hexagonal SrC6F (P6_3/mmc) / phonons alone in r2SCAN, at 300 K / electronic mean free path ℓ at T = 300 K calculated with r²SCAN 18.4 nm
orthorhombic KHg2 (Imma) / phonons alone in r2SCAN, at 300 K / electronic mean free path ℓ at T = 300 K calculated with r²SCAN 3.7 nm
tetragonal ZrNbCN (P4/nmm) / phonons alone in r2SCAN, at 300 K / electronic mean free path ℓ at T = 300 K calculated with r²SCAN 2.6 nm
tetragonal AlTi4N5 (I4/mmm) / phonons alone in r2SCAN, at 300 K / electronic mean free path ℓ at T = 300 K calculated with r²SCAN 2.9 nm
KCu3AuTe2 (P4/nmm) / phonons alone in r2SCAN, at 300 K / electronic mean free path ℓ at T = 300 K calculated with r²SCAN 6.5 nm
tetragonal AcB4 (P4/mbm) / phonons alone in r2SCAN, at 300 K / electronic mean free path ℓ at T = 300 K calculated with r²SCAN 19.9 nm
W-phase YMgZn2 / phonons alone in r2SCAN, at 300 K / electronic mean free path ℓ at T = 300 K calculated with r²SCAN 12.2 nm
orthorhombic SrCuZn2 (Cmcm) / phonons alone in r2SCAN, at 300 K / electronic mean free path ℓ at T = 300 K calculated with r²SCAN 8.3 nm
tetragonal ordered PtHg0.2Zn0.8 (P4/mmm) / phonons alone in r2SCAN, at 300 K / electronic mean free path ℓ at T = 300 K calculated with r²SCAN 29.8 nm
rhombohedral Ti4Ag9C3 (R-3m) / phonons alone in r2SCAN, at 300 K / electronic mean free path ℓ at T = 300 K calculated with r²SCAN 19.3 nm
tetragonal DyCu2Al2 (I4/mmm) / phonons alone in r2SCAN, at 300 K / electronic mean free path ℓ at T = 300 K calculated with r²SCAN 9.3 nm
rock salt TiC / phonons alone in r2SCAN, at 300 K / electronic mean free path ℓ at T = 300 K calculated with r²SCAN 23.2 nm
tetragonal DySc2Ru2Ir (P4/mmm) / phonons alone in r2SCAN, at 300 K / electronic mean free path ℓ at T = 300 K calculated with r²SCAN 20.0 nm
orthorhombic Ti4ZnB6 (Cmmm) / phonons alone in r2SCAN, at 300 K / electronic mean free path ℓ at T = 300 K calculated with r²SCAN 13.6 nm
orthorhombic RbAg3Au2 (Cmcm) / phonons alone in r2SCAN, at 300 K / electronic mean free path ℓ at T = 300 K calculated with r²SCAN 18.0 nm
tetragonal CuBe4 (I4/m) / phonons alone in r2SCAN, at 300 K / electronic mean free path ℓ at T = 300 K calculated with r²SCAN 14.9 nm
hexagonal Tb2MgNi6Al9 (P6/mmm) / phonons alone in r2SCAN, at 300 K / electronic mean free path ℓ at T = 300 K calculated with r²SCAN 10.4 nm
cubic ErGa3 (Pm-3m) / phonons alone in r2SCAN, at 300 K / electronic mean free path ℓ at T = 300 K calculated with r²SCAN 7.1 nm
Pt3In2Sb (Cmcm) / phonons alone in r2SCAN, at 300 K / electronic mean free path ℓ at T = 300 K calculated with r²SCAN 11.9 nm
tetragonal Mg6Pd3Sn (P4/mmm) / phonons alone in r2SCAN, at 300 K / electronic mean free path ℓ at T = 300 K calculated with r²SCAN 14.4 nm
hexagonal VOs3B8 (P6_3/mmc) / phonons alone in r2SCAN, at 300 K / electronic mean free path ℓ at T = 300 K calculated with r²SCAN 14.3 nm
cubic Ca2Pd6Al (Fm-3m) / phonons alone in r2SCAN, at 300 K / electronic mean free path ℓ at T = 300 K calculated with r²SCAN 25.7 nm
Nb2MoSe (P4/nmm) / phonons alone in r2SCAN, at 300 K / electronic mean free path ℓ at T = 300 K calculated with r²SCAN 4.1 nm
tetragonal Tm4HfN5 (I4/m) / phonons alone in r2SCAN, at 300 K / electronic mean free path ℓ at T = 300 K calculated with r²SCAN 13.9 nm
orthorhombic TiVB2 (Amm2) / phonons alone in r2SCAN, at 300 K / electronic mean free path ℓ at T = 300 K calculated with r²SCAN 7.8 nm
LiC6 (R-3m) / phonons alone in r2SCAN, at 300 K / electronic mean free path ℓ at T = 300 K calculated with r²SCAN 34.0 nm
hexagonal Mg6B2N (P-6m2) / phonons alone in r2SCAN, at 300 K / electronic mean free path ℓ at T = 300 K calculated with r²SCAN 14.8 nm
trigonal Mg2Hf2PdCdB6 (P3m1) / phonons alone in r2SCAN, at 300 K / electronic mean free path ℓ at T = 300 K calculated with r²SCAN 13.3 nm
orthorhombic LaNi2CuZn2 (Cmmm) / phonons alone in r2SCAN, at 300 K / electronic mean free path ℓ at T = 300 K calculated with r²SCAN 7.2 nm
hexagonal HoVB4 (P6/mmm) / phonons alone in r2SCAN, at 300 K / electronic mean free path ℓ at T = 300 K calculated with r²SCAN 17.4 nm
γ-Nb4N3 (I4/mmm) / phonons alone in r2SCAN, at 300 K / electronic mean free path ℓ at T = 300 K calculated with r²SCAN 3.4 nm
trigonal Ti3Ag5Au2C2 (P-3m1) / phonons alone in r2SCAN, at 300 K / electronic mean free path ℓ at T = 300 K calculated with r²SCAN 18.1 nm